Simulation summary

Task: estimate the RPBE result for KLiTa4Te3(0 1 0) in Cmcm (remark: on the K side of (010), next to Li and Te).
Answer: energy of H2's fragments side by side in RPBE 1.63 eV

Q: What does RPBE give for ordered Pd2In0.5Al0.5(0 1 0) in Pmc21 (remark: on (010), next to Pd)?
A: The energy of H2's fragments side by side in RPBE is -0.04 eV.

Q: What does RPBE give for the (112) surface of Pt2FeAl in I4/mmm (remark: on (112), next to Fe and Pt)?
A: The energy of H2's fragments side by side in RPBE is -0.38 eV.

Q: What does RPBE give for Pt6CuGa(1 1 1) in Fm-3m (remark: on the Pt3Cu side of (111), next to Cu and Pt)?
A: The energy of H2's fragments side by side in RPBE is -0.64 eV.

Task: estimate the RPBE result for Rh2SnTe(1 0 1) in Pmn21 (remark: on the Te side of (101), next to Rh).
Answer: energy of H2's fragments side by side in RPBE -0.06 eV

Task: estimate the RPBE result for the (001) surface of Ba20OTe19 in P-1 (remark: on (001), next to Ba and O).
Answer: energy of H2's fragments side by side in RPBE -0.34 eV

Task: estimate the RPBE result for C40 titanium disilicide(10-11) in P6222 (remark: on (10−11), next to Si and Ti).
Answer: energy of H2's fragments side by side in RPBE 0.17 eV

Q: What does RPBE give for Pd3PtSb4(1 1 0) in P2/m (remark: on (110), next to Pd, Pt and Sb)?
A: The energy of H2's fragments side by side in RPBE is 0.42 eV.